First-principles data

Compound  Symmetry  Functional  Result
orthorhombic CsHgAuSe$_2$  Cmme  HSE06  calculated E$_{gap}$ 2.04 eV
monoclinic InSnF$_3$  P2$_1$/m  HSE06  calculated lowest direct bandgap 2.54 eV; calculated energy gap including spin-orbit interaction 2.18 eV; calculated spin-orbit-corrected direct band-gap energy 2.52 eV
CuCd(AsO4)(OH)  Pnma  r2SCAN+U  formation enthalpy -1.31 eV atom⁻¹
orthorhombic BiSbO$_4$ (bismuth antimonate)  Cmcm  r2SCAN  Sb quadrupolar coupling magnitude 45.3 MHz; highest Sb NQR frequency 12.8 MHz
orthorhombic Y$_2$Zn$_5$Si  Cmcm  r2SCAN  plasma energy 3.39 eV; √⟨v_F²⟩ 4.58 ×10⁵ m/s; bulk resistivity × electron mean free path 21.8 ×10⁻¹⁶ Ω m²; minimum unscreened plasma frequency 2.20 eV; max. plasma freq. 4.53 eV; resistivity scaling figure of merit ρλ for the best axis 13.0 ×10⁻¹⁶ Ω m²
monoclinic C$_4$H$_{10}$N$_8$O$_8$  P2$_1$/c  r2SCAN+rVV10  ⟨V$_{Bader}$⟩(C) 6.8 Å³; ⟨V$_{Bader}$⟩(H) 4.0 Å³; ⟨V$_{Bader}$⟩(O) 15.4 Å³; ⟨V$_{Bader}$⟩(N) 8.8 Å³
monoclinic AcGa$_2$BO$_6$  C2/c  r2SCAN  ⟨V$_{Bader}$⟩(Ga) 9.5 Å³; ⟨V$_{Bader}$⟩(Ac) 20.9 Å³; ⟨V$_{Bader}$⟩(B) 1.1 Å³; ⟨V$_{Bader}$⟩(O) 14.8 Å³
tetragonal TiVSn$_4$  I4/mcm  r2SCAN  magnetic moment 0.13 μ_B/atom